DFT results

The band of the C-H stretch of CH3 bonded to N (the higher in wavenumber of 2 such; one mode per cell) at the reacting site after the step Hf-O-H* + Zr(NMe2)4 → Hf-O-Zr(NMe2)3* + HNMe2 (earlier: HfCl4 binds at O-H and loses Cl as HCl, then H2O replaces the grafted group's Cl with OH, releasing HCl (three times)) on hydroxylated α-cristobalite SiO2(101) (single silanols, 4.9 OH/nm²) (1.6 nm² cell) was studied in r²SCAN+rVV10 (remark: not checked against measurements; the product may have lower forms), where its absolute IR intensity A per cell (E-field perpendicular to the surface) equals 22 km/mol.